Calculated properties

| crystal | case | theory | remark | result |
|---|---|---|---|---|
| amorphous ternary oxide containing gallium and zinc in a mole ratio of 5 to 1 | Ga atom (bonded to 4 O; to 5 O without the defect; 3.67 Å from the defect) at an O vacancy (charge +2; the missing O was bonded to 3 Ga and 1 Zn; nearest metals Zn at 2.3 Å, Ga at 2.4 Å, Ga at 2.5 Å, Ga at 2.6 Å and Ga at 3.2 Å) | LAK on r2SCAN geometries | such values missed their lab check; a learned potential made the glass; includes a lasting rearrangement of the glass | nuclear quadrupole coupling constant C_Q of ⁷¹Ga -16.2 MHz |
| amorphous In-Ga-Zn-O (In:Ga:Zn = 1:3:2) | Ga atom (bonded to 4 O; 3.68 Å from the defect) at interstitial H (charge -1; as H on metal; nearest metals Zn at 1.7 Å, Zn at 1.7 Å, Ga at 2.6 Å, Ga at 3.0 Å and Zn at 3.6 Å) | r2SCAN | such values missed their lab check; a learned potential made the glass; usually not the lowest form at this charge | nuclear quadrupole coupling constant C_Q of ⁷¹Ga 16.3 MHz; quadrupolar asymmetry parameter ηQ 0.41 |
| amorphous In-Ga oxide (In:Ga = 1:2) | Ga atom (bonded to 5 O; to 4 O without the defect; 2.40 Å from the defect) at interstitial H (charge -1; as a hydroxyl; nearest metals Ga at 2.4 Å, Ga at 2.4 Å, Ga at 2.5 Å, In at 2.6 Å and Ga at 3.1 Å) | LAK on r2SCAN geometries | such values missed their lab check; a learned potential made the glass; metals trap two of the electrons, and in HSE06 such forms are almost never as stable as charge +1; includes a lasting rearrangement of the glass | nuclear quadrupole coupling constant C_Q of ⁷¹Ga -23.1 MHz |
| amorphous In-Ga-Zn-O (In:Ga:Zn = 1:4:1) | Ga atom (bonded to 4 O; to 5 O without the defect; 2.18 Å from the defect) at an O vacancy with one H 2.5 Å away (charge +1; as H on metal; the missing O was bonded to 3 Ga; the metals nearest to the vacant site are Ga at 1.8 Å, Ga at 2.2 Å, Ga at 2.3 Å, Zn at 2.8 Å and Ga at 3.1 Å) | r2SCAN | such values missed their lab check; a learned potential made the glass | nuclear quadrupole coupling constant C_Q of ⁷¹Ga 17.9 MHz; quadrupolar asymmetry parameter ηQ 0.48 |
| amorphous ternary oxide containing indium and gallium in a mole ratio of 1 to 5 | Ga atom (bonded to 4 O; 2.84 Å from the defect) at an O vacancy holding one H (charge -1; as H on metal; the missing O was bonded to 3 Ga; nearest metals Ga at 1.7 Å, Ga at 1.8 Å, Ga at 2.2 Å, In at 3.2 Å and Ga at 3.4 Å) | r2SCAN | such values missed their lab check; a learned potential made the glass; metals trap two of the electrons, and in HSE06 such forms are almost never as stable as charge +1 | nuclear quadrupole coupling constant C_Q of ⁷¹Ga -18.4 MHz; quadrupolar asymmetry parameter ηQ 0.58 |
| amorphous InGaZnO₄ cooled from the melt at 3 K/ps | Ga atom (bonded to 4 O; 3.18 Å from the defect) at an O vacancy with one H 3.4 Å away (charge -1; as H on metal; the missing O was bonded to 2 Ga and 2 Zn; the metals nearest to the vacant site are Zn at 1.3 Å, Zn at 1.6 Å, Ga at 2.3 Å, In at 2.8 Å and Ga at 3.2 Å) | LAK on r2SCAN geometries | such values missed their lab check; a learned potential made the glass; it may ionize in a larger cell; metals trap two of the electrons, and in HSE06 such forms are almost never as stable as charge +1 | nuclear quadrupole coupling constant C_Q of ⁷¹Ga 21.0 MHz |
| am-Ga₂O₃ | Ga atom (bonded to 4 O; 3.12 Å from the defect) at an O vacancy (charge +2; the missing O was bonded to 3 Ga; nearest metals Ga at 2.1 Å, Ga at 2.2 Å, Ga at 3.0 Å, Ga at 3.1 Å and Ga at 3.3 Å) | r2SCAN | such values missed their lab check; a learned potential made the glass | nuclear quadrupole coupling constant C_Q of ⁷¹Ga -16.6 MHz; quadrupolar asymmetry parameter ηQ 0.81 |
| amorphous In-Ga oxide (In:Ga = 1:1) | Ga atom (bonded to 4 O at 1.82 to 1.93 Å), defect-free, quenched sample 6 | LAK on r2SCAN geometries | such values missed their lab check; a learned potential made the glass | nuclear quadrupole coupling constant C_Q of ⁷¹Ga 19.1 MHz |
| amorphous In-Ga-Zn-O (In:Ga:Zn = 2:3:1) | Ga atom (bonded to 5 O; 3.65 Å from the defect) at interstitial H (charge +1; as a hydroxyl; nearest metals Ga at 2.5 Å, Zn at 2.6 Å, Zn at 2.8 Å, In at 2.9 Å and In at 2.9 Å) | HSE06 on r2SCAN geometries | such values missed their lab check; a learned potential made the glass | nuclear quadrupole coupling constant C_Q of ⁷¹Ga -11.2 MHz |
| amorphous ternary oxide containing indium and gallium in a mole ratio of 2 to 1 | Ga atom (bonded to 5 O; 3.23 Å from the defect) at interstitial H (charge -1; as a hydroxyl; nearest metals In at 2.4 Å, Ga at 2.4 Å, In at 2.6 Å, In at 2.6 Å and In at 3.1 Å) | LAK on r2SCAN geometries | such values missed their lab check; a learned potential made the glass; metals trap two of the electrons, and in HSE06 such forms are almost never as stable as charge +1; includes a lasting rearrangement of the glass | nuclear quadrupole coupling constant C_Q of ⁷¹Ga 6.8 MHz |
| amorphous In-Ga-Zn-O (In:Ga:Zn = 1:3:6) | Ga atom (bonded to 4 O; 3.25 Å from the defect) at an O vacancy (charge +2; the missing O was bonded to 2 Ga and 2 Zn; nearest metals Zn at 2.1 Å, Ga at 2.5 Å, Zn at 2.5 Å, Ga at 3.3 Å and Ga at 3.3 Å) | HSE06 on r2SCAN geometries | such values missed their lab check; a learned potential made the glass; includes a lasting rearrangement of the glass | nuclear quadrupole coupling constant C_Q of ⁷¹Ga -16.4 MHz |
| amorphous In-Ga-Zn-O (In:Ga:Zn = 3:2:1) | Ga atom (bonded to 4 O; 3.42 Å from the defect) at an O vacancy holding two H (charge 0; as two H on metals; the missing O was bonded to 1 In, 1 Ga and 1 Zn; nearest metals Ga at 1.8 Å, Zn at 1.9 Å, In at 2.2 Å, Ga at 3.2 Å and Ga at 3.5 Å) | HSE06 on r2SCAN geometries | such values missed their lab check; a learned potential made the glass | nuclear quadrupole coupling constant C_Q of ⁷¹Ga 19.9 MHz |
| amorphous ternary oxide containing gallium and zinc in a mole ratio of 1 to 5 | Ga atom (bonded to 4 O; 3.85 Å from the defect) at interstitial H (charge +1; as a hydroxyl; nearest metals Zn at 2.4 Å, Zn at 2.4 Å, Zn at 2.5 Å, Zn at 2.5 Å and Zn at 2.7 Å) | LAK on r2SCAN geometries | such values missed their lab check; a learned potential made the glass; the sign means little, as η is near 1 | nuclear quadrupole coupling constant C_Q of ⁷¹Ga -12.3 MHz |
| amorphous ternary oxide containing gallium and zinc in a mole ratio of 1 to 1 | Ga atom (bonded to 4 O at 1.79 to 1.87 Å), melt-quench model no. 8, without defects | r2SCAN with semicore states | such values missed their lab check; a learned potential made the glass | nuclear quadrupole coupling constant C_Q of ⁷¹Ga 15.6 MHz |
| amorphous In-Ga-Zn-O (In:Ga:Zn = 5:1:3) | Ga atom (bonded to 5 O; 3.73 Å from the defect) at an O vacancy holding two H (charge +2; as one H on metal and a hydroxyl; the missing O was bonded to 2 In and 2 Zn; nearest metals In at 1.9 Å, Zn at 2.1 Å, Zn at 2.2 Å, In at 2.6 Å and Zn at 3.7 Å) | r2SCAN | such values missed their lab check; a learned potential made the glass; the sign means little, as η is near 1 | nuclear quadrupole coupling constant C_Q of ⁷¹Ga -9.5 MHz; quadrupolar asymmetry parameter ηQ 0.91 |
| amorphous ternary oxide containing gallium and zinc in a mole ratio of 2 to 1 | Ga atom (bonded to 4 O; 3.80 Å from the defect) at an O vacancy (charge 0; the missing O was bonded to 2 Ga and 1 Zn; nearest metals Zn at 1.6 Å, Ga at 1.7 Å, Ga at 2.4 Å, Ga at 3.1 Å and Ga at 3.2 Å) | HSE06 on r2SCAN geometries | such values missed their lab check; a learned potential made the glass | nuclear quadrupole coupling constant C_Q of ⁷¹Ga -7.7 MHz |
| amorphous In-Ga-Zn-O (In:Ga:Zn = 3:1:1) | Ga atom (bonded to 5 O; 3.28 Å from the defect) at an O vacancy holding one H (charge +1; as H on metal; the missing O was bonded to 3 In; nearest metals In at 2.0 Å, In at 2.1 Å, In at 2.3 Å, Zn at 2.8 Å and Ga at 3.3 Å) | LAK on r2SCAN geometries | such values missed their lab check; a learned potential made the glass; includes a lasting rearrangement of the glass | nuclear quadrupole coupling constant C_Q of ⁷¹Ga -9.9 MHz |
| amorphous In-Ga-Zn oxide (In:Ga:Zn = 2:1:2) | Ga atom (bonded to 4 O at 1.80 to 1.89 Å) (the highest in coupling of 3 such), defect-free, quenched sample 6 | r2SCAN with semicore states | such values missed their lab check; a learned potential made the glass | nuclear quadrupole coupling constant C_Q of ⁷¹Ga 19.8 MHz |
| amorphous ternary oxide containing gallium and zinc in a mole ratio of 1 to 2 | Ga atom (bonded to 4 O; 3.84 Å from the defect) at an O vacancy (charge +2; the missing O was bonded to 1 Ga and 3 Zn; nearest metals Zn at 2.3 Å, Zn at 2.8 Å, Zn at 3.3 Å, Zn at 3.3 Å and Zn at 3.6 Å) | HSE06 on r2SCAN geometries | such values missed their lab check; a learned potential made the glass; includes a lasting rearrangement of the glass | nuclear quadrupole coupling constant C_Q of ⁷¹Ga 12.9 MHz |